| Compound | Case | Functional | Remark | Result |
|---|---|---|---|---|
| amorphous WO3 surface bearing 4.1 OH groups per square nanometer, a model of the native oxide on W metal | reaction Ru(tmm)(CO)3 → Ru(tmm)(CO)2* + CO (Ru(tmm)(CO)3 = tricarbonyl(trimethylenemethane)ruthenium) at a full inhibitor layer of 3-hexyne (bound by hexyne + H* → C6H11*; 2.7 per nm²), 1.46 nm² cell, gas at 10 Pa | transition-state theory on optB88-vdW//r2SCAN+rVV10 | not checked against measurements; from a constrained structure, not a true saddle; one patch of a glass that a learned potential made; with estimated vibrations | Arrhenius activation energy of the reaction from the adsorbed state (250 °C) 2.18 eV; log10 of the rate constant of the reaction from the adsorbed state in s⁻¹ (250 °C) -8.0; log10 of the reverse rate constant in s⁻¹ (250 °C) 10.2; log10 of the reaction probability per collision (250 °C) -18.2 |
| bare Mo(110) slab | reaction Ta(NtBu)(NMe2)3 → C10H26N4Ta* + H* (by C-H scission; Ta(NtBu)(NMe2)3 = (tert-butylimido)tris(dimethylamido)tantalum) at a full inhibitor layer of butanethiol (bound by BuSH → C4H9S* + ½ H2; 5.9 per nm²), 1.54 nm² cell, gas at 10 Pa | transition-state theory on optB88-vdW//r2SCAN+rVV10 | not checked against measurements; from a constrained structure, not a true saddle; the inhibitors move aside, over an unknown barrier; with estimated vibrations | Arrhenius activation energy of the reaction from the adsorbed state (250 °C) 6.63 eV; log10 of the rate constant of the reaction from the adsorbed state in s⁻¹ (250 °C) -54.2; log10 of the reaction probability per collision (250 °C) -66.9 |
| bare Cu(111) slab | reaction C8H18O3P* + H2O → OctPO3H2 + OH* at a full inhibitor layer of octylphosphonic acid (bound by OctPO3H2 → PC8H18O3* + ½ H2; 5.4 per nm²), 1.48 nm² cell, gas at 10 Pa | transition-state theory on rev-vdW-DF2//r2SCAN+rVV10 | r2SCAN+rVV10 missed its lab check on layers' densities and losses; a higher saddle may lie on the way; an unconfirmed saddle; includes a rearrangement of the surface; other bonds change too; with estimated vibrations | Arrhenius activation energy of the reaction from the adsorbed state (250 °C) 0.48 eV; log10 of the rate constant of the reaction from the adsorbed state in s⁻¹ (250 °C) 7.9 |
| a-HfO2 with 6.7 F/nm² | reaction HfCl4 → HfCl3* + Cl*, 1.19 nm² cell, gas at 10 Pa | transition-state theory on HSE06-D3(BJ)//r2SCAN+rVV10 | r2SCAN+rVV10 missed its lab check on sticking probabilities; a lower path may exist; an unconfirmed saddle; includes a rearrangement of the surface; one patch of a glass that a learned potential made; the saddle may be that of another motion; the slab has a lower form; with estimated vibrations | Arrhenius activation energy of the reaction from the adsorbed state (250 °C) 0.56 eV; log10 of the rate constant of the reaction from the adsorbed state in s⁻¹ (250 °C) 7.4; log10 of the forward rate per site in s⁻¹, ignoring the reverse reaction (250 °C) 4.1 |
| (110)-oriented W with a (2×1) superstructure of O in threefold hollows (one O per two surface W atoms) | reaction [C2H6N]* + HfCl4 → Cl* + [C2H6N]HfCl3* at a full inhibitor layer of (dimethylamino)trimethylsilane (bound by SiMe3(NMe2) → SiC3H9* + C2H6N*; 1.2 per nm²), 1.70 nm² cell, gas at 10 Pa | transition-state theory on optB88-vdW//r2SCAN+rVV10 | not checked against measurements; a higher saddle may lie on the way; an unconfirmed saddle; other bonds change too; with estimated vibrations | Arrhenius activation energy of the reaction from the adsorbed state (250 °C) 1.13 eV; log10 of the rate constant of the reaction from the adsorbed state in s⁻¹ (250 °C) 2.2; log10 of the reverse rate constant in s⁻¹ (250 °C) 0.1; log10 of the forward rate per site in s⁻¹, ignoring the reverse reaction (250 °C) 2.2 |
| bare Si-Co-Si-terminated CoSi2(111) surface | reaction HfCl4 → HfCl3* + Cl* at a full inhibitor layer of aniline (bound by aniline → C6H6N* + H*; 3.6 per nm²), less one molecule per cell,, 1.10 nm² cell, gas at 10 Pa | transition-state theory on optB88-vdW//r2SCAN+rVV10 | not checked against measurements; an unconfirmed saddle; with estimated vibrations | Arrhenius activation energy of the reaction from the adsorbed state (250 °C) 0.20 eV; log10 of the rate constant of the reaction from the adsorbed state in s⁻¹ (250 °C) 11.2; log10 of the reverse rate constant in s⁻¹ (250 °C) 10.9; log10 of the forward rate per site in s⁻¹, ignoring the reverse reaction (250 °C) 4.1 |
| bare Ru(0001) | reaction Al(iBu)3 → C12H26Al* + H* (by C-H scission; Al(iBu)3 = triisobutylaluminium) at a full inhibitor layer of aniline (bound by aniline → C6H6N* + ½ H2; 1.9 per nm²), 1.57 nm² cell, gas at 10 Pa | transition-state theory on r2SCAN+rVV10 | not checked against measurements; with estimated vibrations | Arrhenius activation energy of the reaction from the adsorbed state (250 °C) 1.19 eV; log10 of the prefactor of the reaction from the adsorbed state in s⁻¹ (250 °C) 13.1; log10 of the rate constant of the reaction from the adsorbed state in s⁻¹ (250 °C) 1.6; log10 of the reverse rate constant in s⁻¹ (250 °C) 3.8; log10 of the reaction probability per collision (250 °C) 0.0 |
| clean TiN(100) | reaction [C2H5S2]* + Ru(EtCp)2 → EtCp* + [C2H5S2]Ru(EtCp)* (Ru(EtCp)2 = bis(ethylcyclopentadienyl)ruthenium) at a full inhibitor layer of 1,2-ethanedithiol (bound by ethanedithiol → C2H5S2* + ½ H2; 3.4 per nm²), less one molecule per cell,, 1.78 nm² cell, gas at 10 Pa | transition-state theory on rev-vdW-DF2//r2SCAN+rVV10 | not checked against measurements; an unconfirmed saddle; other bonds change too; the reference layer relaxed to a lower form; with estimated vibrations | Arrhenius activation energy of the reaction from the adsorbed state (250 °C) 2.12 eV; log10 of the rate constant of the reaction from the adsorbed state in s⁻¹ (250 °C) -6.9; log10 of the reverse rate constant in s⁻¹ (250 °C) 4.1; log10 of the forward rate per site in s⁻¹, ignoring the reverse reaction (250 °C) -12.1 |
| H-terminated Co(0001) with one H atom in every fcc hollow | reaction MoCl5 → MoCl4* + Cl*, 0.84 nm² cell, gas at 10 Pa | transition-state theory on rev-vdW-DF2//r2SCAN+rVV10 | this method missed its lab check on sticking probabilities; a structure isn't fully relaxed; another reaction may be faster; the adsorbed molecule has a nearly broken bond; the saddle may be that of another motion | Arrhenius activation energy of the reaction from the adsorbed state (250 °C) 0.60 eV; log10 of the rate constant of the reaction from the adsorbed state in s⁻¹ (250 °C) 7.6; log10 of the forward rate per site in s⁻¹, ignoring the reverse reaction (250 °C) -2.6 |
| amorphous-like RuO2 layer on Ru(0001) with 3.8 surface OH per nm² (modelling Ru's native oxide) | reaction Ru(EtCp)2 → C14H17Ru* + H* (by C-H scission, and then H2O leaves to the gas; Ru(EtCp)2 = bis(ethylcyclopentadienyl)ruthenium) at a full inhibitor layer of pyridine (bound by pyridine → pyridine*; 1.9 per nm²), less one molecule per cell,, 1.57 nm² cell, gas at 10 Pa | transition-state theory on optB88-vdW//r2SCAN+rVV10 | not checked against measurements; a higher saddle may lie on the way; an unconfirmed saddle; its electronic state is in doubt; one patch of a glass that a learned potential made; with estimated vibrations | Arrhenius activation energy of the reaction from the adsorbed state (250 °C) 1.49 eV; log10 of the rate constant of the reaction from the adsorbed state in s⁻¹ (250 °C) -0.8; log10 of the reverse rate constant in s⁻¹ (250 °C) 8.3; log10 of the reaction probability per collision (250 °C) -6.2 |
| Si(100)-2×1 fully covered by H–Si–Si–NH2 dimers with the same orientation along the row | reaction N-H* + RuCp2 → N-Ru(C5H5)* + CpH (RuCp2 = bis(cyclopentadienyl)ruthenium), 1.18 nm² cell, gas at 10 Pa | transition-state theory on HSE06-D3(BJ)//r2SCAN+rVV10 | r2SCAN+rVV10 missed its lab check on sticking probabilities; a higher saddle may lie on the way; with estimated vibrations | Arrhenius activation energy of the reaction from the adsorbed state (250 °C) 2.38 eV; log10 of the rate constant of the reaction from the adsorbed state in s⁻¹ (250 °C) -9.3; log10 of the reverse rate constant in s⁻¹ (250 °C) 8.8; log10 of the reaction probability per collision (250 °C) -20.0 |
| amorphous Al2O3 with 7.2 OH per nm² | reaction O-H* + InMe3 → O-InMe2* + CH4 (InMe3 = trimethylindium) at a full inhibitor layer of (dimethylamino)trimethylsilane (bound by SiMe3(NMe2) + H* → SiC3H9* + C2H7N; 2.7 per nm²), less one molecule per cell,, 1.11 nm² cell, gas at 10 Pa | transition-state theory on rev-vdW-DF2//r2SCAN+rVV10 | not checked against measurements; one patch of a glass that a learned potential made; the slab has a lower form; with estimated vibrations | Arrhenius activation energy of the reaction from the adsorbed state (250 °C) 0.78 eV; log10 of the rate constant of the reaction from the adsorbed state in s⁻¹ (250 °C) 5.6; log10 of the reverse rate constant in s⁻¹ (250 °C) -6.5; Arrhenius activation energy of desorption of the gaseous product (250 °C) 0.25 eV; log10 of the rate constant of desorption of the gaseous product in s⁻¹ (250 °C) 12.2; log10 of the reaction probability per collision (250 °C) -4.2 |
| amorphous SiO2 with 4.1 OH per nm² | reaction O-H* + GaMe3 → O-GaMe2* + CH4 (GaMe3 = trimethylgallium) at a full inhibitor layer of (dimethylamino)trimethylsilane (bound by SiMe3(NMe2) + H* → SiC3H9* + C2H7N; 2.8 per nm²), 1.45 nm² cell, gas at 10 Pa | transition-state theory on ωB97M-V//r2SCAN+rVV10 | not checked against measurements; one patch of a glass that a learned potential made; the slab has a lower form; with estimated vibrations | Arrhenius activation energy of the reaction from the adsorbed state (250 °C) 1.55 eV; log10 of the rate constant of the reaction from the adsorbed state in s⁻¹ (250 °C) -6.0; log10 of the reverse rate constant in s⁻¹ (250 °C) -8.0; log10 of the reaction probability per collision (250 °C) -17.2 |
| amorphous MoO3 with 4.1 OH per nm² (a model of molybdenum's native oxide), carrying the product of MoOCl4 → MoOCl3* + Cl* | reaction MoOCl3* + H2 → MoHOCl2* + HCl, 1.46 nm² cell, gas at 10 Pa | transition-state theory on r2SCAN+rVV10 | not checked against measurements; a higher saddle may lie on the way; a lower path may exist; one patch of a glass that a learned potential made; the precursor's own reaction is doubtful | Arrhenius activation energy of the reaction from the adsorbed state (250 °C) 1.31 eV; log10 of the prefactor of the reaction from the adsorbed state in s⁻¹ (250 °C) 8.7; log10 of the rate constant of the reaction from the adsorbed state in s⁻¹ (250 °C) -3.9; log10 of the reverse rate constant in s⁻¹ (250 °C) 9.4; log10 of the reaction probability per collision (250 °C) -15.8 |
| hexagonal-phase La2O3(0001) hydroxylated to 10.0 OH groups/nm² | reaction O-H* + Hf(NMe2)4 → O-Hf(NMe2)3* + HNMe2 (Hf(NMe2)4 = tetrakis(dimethylamido)hafnium), 1.20 nm² cell, gas at 10 Pa | transition-state theory on optB88-vdW//r2SCAN+rVV10 | r2SCAN+rVV10 missed its lab check on sticking probabilities; a lower path may exist; includes a rearrangement of the surface; other bonds change too; the slab has a lower form; the surface has many forms, and lower ones may exist | Arrhenius activation energy of the reaction from the adsorbed state (250 °C) 0.12 eV; log10 of the rate constant of the reaction from the adsorbed state in s⁻¹ (250 °C) 11.8 |
| bare C54-TiSi2(001) | reaction HfCp(OMe)3 → C8H13HfO3* + H* (by C-H scission; HfCp(OMe)3 = (cyclopentadienyl)trimethoxohafnium), 1.57 nm² cell, gas at 10 Pa | transition-state theory on rev-vdW-DF2//r2SCAN+rVV10 | this method missed its lab check on sticking probabilities; other bonds change too; the slab has a lower form | Arrhenius activation energy of the reaction from the adsorbed state (250 °C) 0.79 eV; log10 of the rate constant of the reaction from the adsorbed state in s⁻¹ (250 °C) 5.6; log10 of the reverse rate constant in s⁻¹ (250 °C) 7.7; log10 of the reaction probability per collision (250 °C) 0.0 |
| Si0.5Ge0.5(100), with OH on each dimer's Si and H on its Ge, on alternate sides of the row | reaction O-H* + MoCl5 → O-MoCl4* + HCl, 1.22 nm² cell, gas at 10 Pa | transition-state theory on rev-vdW-DF2//r2SCAN+rVV10 | this method missed its lab check on sticking probabilities; one random arrangement of the alloy | Arrhenius activation energy of the reaction from the adsorbed state (250 °C) 0.53 eV; log10 of the rate constant of the reaction from the adsorbed state in s⁻¹ (250 °C) 7.2; log10 of the reverse rate constant in s⁻¹ (250 °C) 9.7; log10 of the reaction probability per collision (250 °C) 0.0 |
| a-TiO2 with 4.1 OH groups per nm² after chemisorption of Ru(PhEt)(Et-chd) at a surface O-H site to form O-Ru(PhEt)(Et-chd·H)* | reaction Ru(PhEt)(Et-chd·H)* + H2 → Ru(Et-chd·H)(H2)* + PhEt (with the co-reactant's H-H bond parted), 1.46 nm² cell, gas at 10 Pa | transition-state theory on optB88-vdW//r2SCAN+rVV10 | not checked against measurements; a lower path may exist; an approximate top, which may be no true saddle; one patch of a glass that a learned potential made; the precursor's own reaction is doubtful | Arrhenius activation energy of the reaction from the adsorbed state (250 °C) 1.18 eV; log10 of the rate constant of the reaction from the adsorbed state in s⁻¹ (250 °C) 0.5; log10 of the reaction probability per collision (250 °C) -11.7 |